Calculated properties

r2SCAN+rVV10 run on Sr3NiPtO6 [R-3c], neutral Pt interstitial, 44-atom cell finished: calculated widest gap near the Fermi level = 1.117 eV, calculated gap between filled and empty levels = 1.117 eV
HSE06 run on Zr6RhAl2 [P-62m], point defect H_i×, pure-element reservoirs, 27-atom supercell (remark: doubtful: it includes the strain energy of another functional's geometry) finished: defect formation energy = -0.89 eV
HISS run on (010)-oriented In3Ga2P2As3 surface [Cm], slab thickness = 6.2 Å finished: calculated smallest direct gap = 1.613 eV
PBEsol run on (110)-oriented Rb2SiF6 surface [Fm-3m], slab thickness = 8.9 Å finished: surface energy = 0.18 J/m2
LDA run on Ti10B3C3Si4 [P2/m] (remark: doubtful: it includes the strain energy of another functional's geometry) finished: energy of formation = -0.71 eV/atom
PBEsol run on CaY2O2 [I4/mmm] finished: bulk modulus = 42 GPa
MS1 run on BaCF [C2/m] finished: calculated widest gap near the Fermi level = 3.975 eV, calculated gap between filled and empty levels = 3.975 eV
HSE06 run on MgZn7S7Se [P3m1] finished: calculated widest gap near the Fermi level = 2.811 eV, calculated gap between filled and empty levels = 2.811 eV
HISS run on (110)-oriented CoPtCu2 surface [P4mm], slab thickness = 5.6 Å finished: work function = 4.84 eV
r2SCAN+rVV10 run on Sr2CoNbO6 [Fm-3m], neutral Li interstitial, 40-atom cell (remark: doubtful: the cells may be in different spin or electronic states, so their differences needn't come from the stated change) finished: calculated widest gap near the Fermi level = 0.518 eV, calculated gap between filled and empty levels = 0.000 eV
PBEsol run on RaCoO6At [P312] finished: bulk modulus = 93 GPa
r²SCAN run on Mg4Zn3O7 [R3], point defect V_Zn×, pure-element reservoirs, 28-atom supercell finished: defect formation energy = 5.13 eV
optB88-vdW run on NbMoW5 [Cm] (remark: doubtful: it includes the strain energy of another functional's geometry) finished: energy of mixing from NbMo6 and NbW6 in the R-3m structure = -3.730 meV/atom
SevenNet-0 (machine-learned potential) run on Ba2UCu2S5 [C2/m], neutral Cu-on-S antisite (site 1 of 3), 30-atom cell, from the pure elements finished: defect formation energy = 3.55 eV
r²SCAN run on Mg4Pt2PdAu [R-3m], point defect Au_Pt×, 32-site supercell finished: density of states within about 0.4 eV of the Fermi level = 0.307 states/eV per atom
HSEsol run on V4Co3Ru [Im-3m] finished: calculated band gap = 0.00 eV